{"compound": "melt-quenched amorphous InGaZnO4 (quench rate 3 K/ps)", "system": "O atom (neighbours Ga at 1.88 Å (which has 4 O), Zn at 2.00 Å (3 O), Zn at 2.10 Å (4 O), In at 2.18 Å (5 O); 2.97 Å from the defect) at an O vacancy (charge +2; the missing O was bonded to 1 In, 1 Ga and 2 Zn; nearest metals Zn at 2.2 Å, In at 2.5 Å, Ga at 2.7 Å, Zn at 3.0 Å and In at 3.5 Å)", "method": "HSE06 on r2SCAN geometries", "remark": "such values missed their lab check; a learned potential made the glass; includes a lasting rearrangement of the glass", "electric quadrupole coupling constant C_Q of the O-17 nucleus [MHz]": -2.41, "asymmetry parameter η of the electric field gradient tensor": 0.57}
{"compound": "CoH(PF3)4 adsorbed on Si-terminated CoSi2(111)", "method": "optB88-vdW//rev-vdW-DF2", "remark": "the same calculation in rev-vdW-DF2 missed its lab check on binding energies", "Gibbs adsorption energy within the harmonic approximation at 200 °C and 10 Pa [eV]": 0.63, "Gibbs adsorption energy within the harmonic approximation at 300 °C and 10 Pa [eV]": 0.90, "Gibbs adsorption energy within the harmonic approximation at 400 °C and 10 Pa [eV]": 1.17}
{"compound": "hydroxylated α-cristobalite SiO2(101) (single silanols, 4.9 OH/nm²)", "system": "C atom (in C7H12HfNO2; bonded to 3 H and N; one of 2 alike) of the adsorbed product of the step O-Hf(C5H5)(NMe2)2* + H2O2 → O-Hf(C5H5)(NMe2)(OOH)* + HNMe2 (earlier: HfCp(NMe2)3 binds at O-H and loses NMe2 as HNMe2), coverage 0.61 per nm²", "method": "HSE06 ΔSCF on r2SCAN+rVV10 geometries", "remark": "its lab check passed, but had no case like this; the product may have lower forms", "C 1s core-level binding energy (CLBE, from the surface's pre-adsorption vacuum level, aligned to one measured peak) [eV]": 290.77}
{"compound": "the reaction Ru(PhEt)(chd)* → Ru(cyclo[CH2CHCHCHCHCH])(PhEt)* + H* on Ru(0001) precovered with 0.6 PhEt per nm²", "system": "1.59 nm² cell, PhEt: ethylbenzene, chd: 1,3-cyclohexadiene", "method": "r2SCAN+rVV10//rev-vdW-DF2", "remark": "the same calculation in rev-vdW-DF2 missed its lab check on clean surfaces' barriers; any barrier to entering the layer is left out", "transition-state energy relative to the gas-phase reactant [eV]": -0.90}
{"compound": "zinc-blende gallium(III) arsenide", "space_group": "F-43m", "system": "complex of an As-on-Ga antisite and a substitutional Be impurity at the Ga site (AsGa–BeGa), charge -1, Cs symmetry, atom: the defect's Be, with 4 As as neighbours", "method": "r2SCAN", "largest principal self-force constant with all other atoms frozen [eV/Å²]": 7.01, "on-site force constant along the intermediate principal axis (all other atoms fixed) [eV/Å²]": 6.86, "smallest eigenvalue of the on-site force-constant matrix with all other atoms held fixed [eV/Å²]": 6.82}
{"compound": "a-InGaZnO (In:Ga:Zn = 1:1:2)", "system": "O atom (bonded to 1 In, 1 Ga and 2 Zn; 2.89 Å from the defect) at an O vacancy (charge 0; the missing O was bonded to 2 Ga and 1 Zn; nearest metals Ga at 1.4 Å, Ga at 1.4 Å, Zn at 2.1 Å, In at 3.1 Å and Zn at 3.2 Å)", "method": "r2SCAN", "remark": "not checked against measurements; a learned potential made the glass; with the core hole its sign may differ", "ΔE_B(O 1s, initial state) with respect to the pristine-film O average [eV]": -0.17, "initial-state O 1s core-level shift (CLS) from the same atom's binding energy in the pristine structure [eV]": -0.43}
{"compound": "SiH2Cl2/a-Si3N4 (4.3 NH2 nm⁻², 4.3 NH nm⁻²)", "system": "coverage 0.86 per nm², intact", "method": "r2SCAN+rVV10", "remark": "one small patch, and a learned potential made the glass; the surface is metastable, as it has a lower form", "shortest Si-N bond length between adsorbate and surface [Å]": 2.06, "d_min(H···Cl) for N-H···Cl hydrogen bonds donated by the surface [Å]": 2.46, "largest Si-Cl bond length change upon adsorption [Å]": 0.185, "largest Si-H bond length change upon adsorption [Å]": -0.005}
{"compound": "amorphous AlOF", "system": "reaction Al* + F* + SiBr4(g) → AlBr* + SiFBr3(g) at a top Al atom (originally bonded to 4 F and 2 O), in a rebuilt form of the surface, 1.39 nm² cell", "method": "HSE06-D3(BJ)//r2SCAN+rVV10", "remark": "not checked against measurements; one site of one small amorphous model", "reaction energy of ligand uptake [eV]": -0.36}